BaMnFeAs2 (space group #119)
functional: HSE03
calculated energy band gap: 0.00 eV